DFT results

According to r2SCAN+rVV10, the reaction In(CH3)3(g) → In(CH3)2* + CH3* (dissociative adsorption; In(CH3)2 goes to the As atom and CH3 to the Ga atom) at two bonded surface atoms (bare Ga and bare As) on clean cation-polar (A) GaAs(111)-2×2 surface (1.66 nm² cell) (remark: this method missed its lab check on barriers; no saddle was found; the barrier from the intact adsorbed state is unknown) has an activation barrier relative to the start of the reaction pathway of 0.00 eV. According to r2SCAN+rVV10, the ligand transfer F* + GaCl3 → Cl* + GaFCl2, which hands Cl to a top Ga atom (originally bonded to 3 F and 2 O) on fluorinated β-Ga2O3(010) with 11.6 F/nm² (1.37 nm² cell) (remark: this method missed its lab check on barriers; a higher saddle may lie on the way; a lower path may exist; the surface is metastable, as it has a lower form) has an intrinsic barrier from the adsorbed state of 0.76 eV, an ETS − E_separated reactants of -1.24 eV and a reverse activation energy from the adsorbed products of 0.30 eV. At the rev-vdW-DF2//r2SCAN+rVV10 level, the reaction SiMe3(NMe2) → SiMe3* + NMe2* (dissociative adsorption) on clean Al(111) (1.10 nm² cell) (remark: r2SCAN+rVV10 missed its lab check on barriers) shows a forward reaction barrier from the adsorbed state of 1.28 eV, an ETS − E(separated reactants) of 0.57 eV, a reverse activation energy of 0.80 eV and an energetic span of the reaction path (largest rise from any state to a later one) of 1.28 eV. According to r2SCAN+rVV10, the reaction [C2H3O2]* + WCl5 → Cl* + [C2H3O2]WCl4* at a full inhibitor layer of acetic acid (bound by AcOH → C2H3O2* + ½ H2; 7.4 per nm²), less one molecule per cell, on clean W(110) (1.48 nm² cell) (remark: not checked against measurements; a structure isn't fully relaxed; from a constrained structure, not a true saddle; the adsorbed precursor is ionized, so this holds only at about one per cell; the true top may be higher) has a transition-state energy relative to the adsorbed state of 2.16 eV. At the rev-vdW-DF2//r2SCAN+rVV10 level, the reaction O-H* + Ru(PhEt)(Et-chd) → O-Ru(PhEt)(Et-chd·H)* (Ru(PhEt)(Et-chd) = (1-ethyl-1,4-cyclohexadiene)(ethylbenzene)ruthenium) at a full inhibitor layer of acetic acid (bound by AcOH + OH* → C2H3O2* + H2O; 0.7 per nm²) on model SiOCH: methylated a-SiO2, 2.8 Si-CH3 nm⁻², 1.4 OH nm⁻² (1.45 nm² cell) (remark: not checked against measurements; crowded by its periodic images; one patch of a glass that a learned potential made; the slab may have a lower form) shows a transition-state energy relative to the adsorbed state of 1.90 eV. At the RPBE//r2SCAN+rVV10 level, the ligand transfer F* + Zn(CH3)2 → CH3* + ZnF(CH3), which hands CH3 to a top Zn atom (originally bonded to 4 F and 1 O) on fluorinated wurtzite ZnO (10-10) surface with an F coverage of 11.9 nm⁻² (1.34 nm² cell) (remark: r2SCAN+rVV10 missed its lab check on barriers; other bonds change too; the surface is metastable, as it has a lower form) shows an Ea (relative to an intermediate) of 0.44 eV, an ETS − E_separated reactants of 0.88 eV, a reverse activation barrier relative to an intermediate of 0.51 eV and a maximum energy climb along the path through desorption, from any state to a later one of 0.88 eV. At the HSE06-D3(BJ)//r2SCAN+rVV10 level, the etch step (*Si)2(*SiCl)SiCl + HCl(g) → (*Si)2SiCl2 + *SiHCl (HCl breaking the Si-Si dimer bond; biaxially strained by -2%) on (100) silicon with a 2×1 dimer reconstruction and every dimer atom singly Cl-terminated (1.14 nm² cell) (remark: r2SCAN+rVV10 missed its lab check on barriers) shows a ΔE‡ relative to the adsorbed reactants of 1.96 eV, an energy of the transition state with respect to the infinitely separated reactants of 1.78 eV, a reverse activation energy of 1.62 eV and an overall Ea (max. rise from any state to a later state) of 1.96 eV. According to r2SCAN+rVV10, the reaction Ru(CO)3(tmm·H)* + H2 → RuH(CO)3* + tmm·H2 on hydroxylated monoclinic ZrO2(-111), with 4.5 bridging OH per nm², carrying the product of O-H* + Ru(tmm)(CO)3 → O-Ru(CO)3(tmm·H)* (1.33 nm² cell) (remark: not checked against measurements) has a transition-state energy relative to the adsorbed state of 1.24 eV, an energy of the transition state with respect to the separated reactants of 1.07 eV, a reaction energy before product desorption, relative to the separated reactants of -0.60 eV, a reaction energy between isolated reactants and isolated products of 0.60 eV, an overall reaction energy, separated reactants to separated products (annealed surface) of -0.66 eV and a by-product desorption energy of 1.20 eV. At the rev-vdW-DF2//r2SCAN+rVV10 level, the reaction Ru(tmm)(CO)3 → Ru(tmm)(CO)2* + CO* (Ru(tmm)(CO)3 = tricarbonyl(trimethylenemethane)ruthenium) at a full inhibitor layer of benzenethiol (bound by PhSH → C6H5S* + ½ H2; 2.8 per nm²) on clean (100)-oriented TiN surface (1.78 nm² cell) (remark: not checked against measurements; a higher saddle may lie on the way; from a constrained structure, not a true saddle; its electronic state is in doubt; other bonds change too) shows a transition-state energy relative to the adsorbed state of 1.22 eV. According to ωB97M-V//r2SCAN+rVV10 with a CCSD(T) cluster correction, the etch step (*Ge)2(*SiH)GeH + H2O(g) + H2O(g) → (*Ge)2(*SiH)Ge(OH) + H2(g) + H2O(g) (H2O replacing H, with a second H2O as the proton's relay) on (100)-(2×1) Si0.5Ge0.5 with one H on each dimer atom (1.22 nm² cell) (remark: r2SCAN+rVV10 missed its lab check on barriers; one random arrangement of the alloy) has an intrinsic barrier from the adsorbed state of 2.28 eV, an ETS − E_separated reactants of 1.64 eV, a reverse activation energy from the adsorbed products of 2.13 eV and a maximum energy climb along the path through desorption, from any state to a later one of 2.28 eV. At the r2SCAN+rVV10 level, the reaction Zn (adatom) + Ga (top layer) → Zn (top layer) + Ga (adatom) (an adatom's exchange into the top layer) on clean GaN (10-10) facet (1.32 nm² cell) (remark: not checked against measurements) shows a forward activation energy of 1.19 eV and a reverse activation energy of 1.30 eV. According to RPBE//r2SCAN+rVV10, the reaction SiH4(g) → SiH3* + H* (dissociative adsorption; SiH3 goes to the C atom and H to the Si atom) at an atom of a step's edge and a top atom bonded to it (bare Si and bare C) on H-covered 4H-SiC(000-1) with bilayer steps, apart from the reacting sites (2.62 nm² cell) (remark: r2SCAN+rVV10 missed its lab check on barriers) has a forward reaction barrier from the adsorbed state of 0.19 eV, an ETS − E(separated reactants) of 0.37 eV, a reverse activation energy of 2.68 eV and an energetic span of the reaction path (largest rise from any state to a later one) of 0.37 eV.